We ran rev-vdW-DF2 on CHCHC(O)CHCHCCH adsorbed on Mo(110) (remark: this method missed its lab check) and found that its formation energy (against CH4(g), H2O(g) and H2(g)) is 4.39 eV.
We ran RPBE//rev-vdW-DF2 on CH<sub>3</sub>N(CH)CH/Ir(111) (remark: the same calculation in rev-vdW-DF2 missed its lab check) and found that its formation energy (against CH4(g), NH3(g) and H2(g)) is 3.78 eV.
We ran optB88-vdW//rev-vdW-DF2 on Al(C2H5)2Cp adsorbed on Al/Co-terminated CoAl(110) (remark: the same calculation in rev-vdW-DF2 missed its lab check) and found that its formation energy (against Al(C2H5)2Cp(g)) is -2.81 eV and its formation energy (against Al(s), CH4(g) and H2(g)) is 5.61 eV.
When cyclo[CH(SiH)CHCHCHCH]/δ-Ni<sub>2</sub>Si(100), Ni-terminated (axes b < a < c) is calculated with optB88-vdW//rev-vdW-DF2 (remark: the same calculation in rev-vdW-DF2 missed its lab check), the formation energy (against SiH4(g), CH4(g) and H2(g)) is 3.70 eV.
When one added water molecule (whole or as two hydroxyls) in amorphous In-Zn oxide (In:Zn = 1:3) (at a site beside a void where it rests at charge 0 as two hydroxyls, with O bonded to Zn at 2.00 Å, Zn at 2.02 Å, Zn at 2.04 Å, and O bonded to In at 2.16 Å, Zn at 2.21 Å, Zn at 2.26 Å, Fermi level at the conduction band minimum, against water vapour) is calculated with HISS (remark: a learned potential made the glass; not checked against measurements, and a related check on crystals missed; without dispersion; one site in one model), the formation energy (charge 0) is -0.98 eV.
We ran optB88-vdW//rev-vdW-DF2 on Ru(CH<sub>3</sub>)Cl(CO)<sub>3</sub> adsorbed on the (100) facet of RuAl with Al as the terminating layer (remark: the same calculation in rev-vdW-DF2 missed its lab check; some starts fell apart, so it may be short-lived) and found that its formation energy (against Ru(s), CH4(g), H2O(g), HCl(g) and H2(g)) is 3.25 eV.
When RuO/Ru(10-11) is calculated with optB88-vdW//rev-vdW-DF2 (remark: the same calculation in rev-vdW-DF2 missed its lab check), the formation energy (against Ru(s), H2O(g) and H2(g)) is 0.29 eV.
When cyclic CCH<sub>2</sub>CH<sub>2</sub>CH(O)CHCH<sub>2</sub>CH<sub>2</sub>CH adsorbed on the Rh(211) surface is calculated with RPBE//rev-vdW-DF2 (remark: the same calculation in rev-vdW-DF2 missed its lab check), the formation energy (against H2O(g), CH4(g) and H2(g)) is 9.86 eV.
We ran HISS on an interstitial H2O (molecular or as 2 OH) in a-In-Ga-Zn-O with In:Ga:Zn = 2:1:1 (at a site beside a void where it rests at charge 0 as a whole molecule, with O bonded to Zn at 2.11 Å, Fermi level at the conduction band minimum, against water vapour) (remark: a learned potential made the glass; not checked against measurements, and a related check on crystals missed; without dispersion; one site in one model) and found that its formation energy (charge 0) is -0.95 eV.
We ran HSE06 hybrid DFT on F on O's site in amorphous In-Ga-Zn oxide (In:Ga:Zn = 2:3:1) (at an O site originally bonded to Ga at 1.86 Å, Zn at 2.05 Å, In at 2.10 Å, In at 2.30 Å, Fermi level at the conduction band minimum, against ½F2 and ½O2) (remark: a learned potential made the glass; not checked against measurements; one site in one model) and found that its formation energy (charge +1) is -0.67 eV and its formation energy (charge -1) is 1.58 eV.
When CCHCHCHCHC adsorbed on CsCl-type RuSi(110) with Ru/Si termination is calculated with r²SCAN+rVV10//rev-vdW-DF2 (remark: the same calculation in rev-vdW-DF2 missed its lab check), the formation energy (against CH4(g) and H2(g)) is 8.42 eV.
When O vacancy near the amorphous SiO<sub>2</sub>/amorphous InGaZnO<sub>4</sub> interface (a-SiO<sub>2</sub> side, 4.1 Å from interface 1, site with 2 Si nearest neighbors, Fermi level at the valence band maximum of a-InGaZnO<sub>4</sub>, O<sub>2</sub> molecule reference) is calculated with r2SCAN meta-GGA (remark: one site in one model; not checked against measurements), the formation energy (charge 0) is 5.74 eV.
When Si-terminated PtSi(011) slab (axes b < a < c) carrying adsorbed SiI<sub>2</sub>CH<sub>2</sub>CHCH<sub>2</sub> is calculated with r²SCAN+rVV10//rev-vdW-DF2 (remark: the same calculation in rev-vdW-DF2 missed its lab check), the formation energy (against CH4(g), SiH4(g), HI(g) and H2(g)) is -1.16 eV.
We ran HISS on H_i near the SiO<sub>2</sub>/4H-SiC(1-100) interface (2.9 Å into the 4H-SiC from interface 1, bonded to 1 C + 1 Si at charge +1, bonded to 3 Si at charge -1, Fermi level at the VBM of 4H-SiC, against H2 molecules) (remark: one site in one model; not checked against measurements) and found that its formation energy (charge +1) is 0.12 eV and its formation energy (charge 0) is 2.94 eV.
When O at an interstitial site in a-InGaZnO<sub>4</sub> (site relaxing to a peroxide at q = 0, d(O–Zn) = 1.94 Å and d(O–In) = 2.19 Å on the first O, d(O–In) = 2.16, 2.20, 2.30 Å on the second, E<sub>F</sub> = E<sub>CBM</sub>, μ_O = ½E(O<sub>2</sub>)) is calculated with r2SCAN meta-GGA (remark: a learned potential made the glass; not checked against measurements, and a related check on crystals missed; a single hole may be bound too weakly; one site in one model), the formation energy (charge -1) is 0.10 eV.
We ran r²SCAN+rVV10//rev-vdW-DF2 on TiH(N(CH3)2)2Cl adsorbed on Al-terminated Al3Ti(110) (remark: the same calculation in rev-vdW-DF2 missed its lab check) and found that its formation energy (against Ti(s), CH4(g), NH3(g), HCl(g) and H2(g)) is -0.83 eV.
We ran HSE06 hybrid DFT on interstitial H in amorphous In-Ga-Zn oxide (In:Ga:Zn = 10:1:1) (mean over sites, Fermi level at the conduction band minimum, against ½H2) (remark: a learned potential made the glass; not checked against measurements; some of its traps are shallow in r2SCAN, and may ionise in a larger cell) and found that its formation energy (charge -1) is 0.96 eV.
We ran r²SCAN+rVV10//rev-vdW-DF2 on CCN adsorbed on Si-terminated TaSi2(10-12) (remark: the same calculation in rev-vdW-DF2 missed its lab check; the surface itself rearranges) and found that its formation energy (against CH4(g), NH3(g) and H2(g)) is 3.49 eV.
We ran RPBE//rev-vdW-DF2 on CH<sub>2</sub>C(CH<sub>2</sub>)NH<sub>2</sub> adsorbed on the (111) facet of NiSi<sub>2</sub> with Si as the terminating layer (remark: the same calculation in rev-vdW-DF2 missed its lab check) and found that its formation energy (against CH4(g), NH3(g) and H2(g)) is 3.39 eV.
We ran HISS on V_N near the SiO<sub>2</sub>/Si<sub>3</sub>N<sub>4</sub> interface (depth 4.6 Å from interface 1 into amorphous Si<sub>3</sub>N<sub>4</sub>, site bonded to 3 Si, E<sub>F</sub> at VBM(a-Si<sub>3</sub>N<sub>4</sub>), relative to gas-phase N<sub>2</sub> molecules) (remark: one site in one model; not converged with the cell's size; not checked against measurements) and found that its formation energy (charge +2) is -0.04 eV, its formation energy (charge +1) is 0.69 eV and its formation energy (charge -3) is 17.10 eV.
When Cl interstitial in amorphous In-Ga-Zn-O (In:Ga:Zn = 1:1:4) (at a site where it rests at charge -1 as a chloride ion, with Cl bonded to Zn at 2.42 Å, In at 2.60 Å, Zn at 2.71 Å, Fermi level at the conduction band minimum, against ½Cl2) is calculated with HSE06 hybrid DFT (remark: a learned potential made the glass; not checked against measurements; one site in one model), the formation energy (charge -1) is -1.36 eV.
When a neutral vanadium vacancy (Vac<sub>V</sub>) in vanadium mononitride (VN) (P-6m2, no. 187) (chemical-potential range limited by precipitation of the pure elements or by vacancies forming spontaneously, without other compounds as competing phases) is calculated with optB86b-vdW on r²SCAN geometries (remark: not checked against measurements), the formation energy (V-rich) is 4.69 eV and the formation energy (N-rich) is 1.96 eV.
When CH<sub>2</sub>CCHC/Co(0001) is calculated with rev-vdW-DF2 (remark: this method missed its lab check), the formation energy (against CH4(g) and H2(g)) is 4.51 eV.
When a Co(CO) adsorbate on Si-terminated CoSi<sub>2</sub>(111) bearing 8.1 O atoms nm⁻² (slab area 1.12 × 10⁻¹⁴ cm² per cell) is calculated with RPBE//rev-vdW-DF2 (remark: the same calculation in rev-vdW-DF2 missed its lab check on clean surfaces; the surface itself rearranges; the layer rearranges into a lower form than its reference; an adsorbed state may be short-lived; the layer has a lower arrangement that the search missed; the search may have missed a lower arrangement of the layer; may include a further rebuilding of the surface), the formation energy (against Co(s), CH4(g), H2O(g) and H2(g)) is 1.36 eV and the change in adsorption energy from the clean surface (positive if weaker) is 0.71 eV.
We ran r²SCAN+rVV10//rev-vdW-DF2 on atomic O adsorbed on Si-terminated IrSi(011) (axes b < a < c) (remark: the same calculation in rev-vdW-DF2 missed its lab check) and found that its formation energy (against H2O(g) and H2(g)) is 0.15 eV.
We ran HISS on interstitial H atom in the vicinity of the a-Al<sub>2</sub>O<sub>3</sub>/a-InGaZn<sub>4</sub>O<sub>7</sub> interface (1.7 Å from interface 2 in a-InGaZn<sub>4</sub>O<sub>7</sub>, bonded to 1 O for q = +1 and to 2 Zn for q = -1, E<sub>F</sub> at the VBM of a-InGaZn<sub>4</sub>O<sub>7</sub>, relative to H<sub>2</sub> molecules) (remark: one site in one model; its depth differs with its charge; not checked against measurements) and found that its formation energy (charge +1) is -3.49 eV.
When CCHCHCHC/γ-TiAl(110) (Al-terminated) is calculated with RPBE//rev-vdW-DF2 (remark: the same calculation in rev-vdW-DF2 missed its lab check), the formation energy (against CH4(g) and H2(g)) is 6.49 eV.
We ran HISS on amorphous indium gallium oxide (In:Ga = 1:2) with self-trapped holes forming a peroxide defect of charge +2 (within a few angstroms of a valence-band-edge oxygen atom, originally with gallium neighbors at 1.84, 1.88 and 1.96 Å, Fermi energy at the conduction band edge, with respect to the perfect film) (remark: a learned potential made the glass; not checked against measurements, and a related check on crystals missed; one site in one model) and found that its formation energy (charge +2) is 4.82 eV.
When AlCpCl adsorbed on Al-terminated Al3Ta(110) is calculated with RPBE//rev-vdW-DF2 (remark: the same calculation in rev-vdW-DF2 missed its lab check), the formation energy (against Al(s), CH4(g), HCl(g) and H2(g)) is 4.96 eV.
When a neutral titanium vacancy (VTi) in titanium diboride (TiB<sub>2</sub>) (P6/mmm, no. 191) is calculated with RPBE on r²SCAN geometries (remark: not checked against measurements; may not be converged with the cell's size), the formation energy (against bulk Ti) is 4.92 eV.
We ran RPBE//rev-vdW-DF2 on atomic H adsorbate/NiAl(110) (mixed Al/Ni termination) (remark: the same calculation in rev-vdW-DF2 missed its lab check) and found that its formation energy (against H2(g)) is -0.18 eV.
We ran r²SCAN+rVV10//rev-vdW-DF2 on adsorbed SiIOH on Si-terminated tetragonal WSi<sub>2</sub>(112) (remark: the same calculation in rev-vdW-DF2 missed its lab check) and found that its formation energy (against H2O(g), SiH4(g), HI(g) and H2(g)) is -2.54 eV.